## BeCd2SeTe2 (I-4m2)
MS0 results
CBM effective mass: 0.14 m₀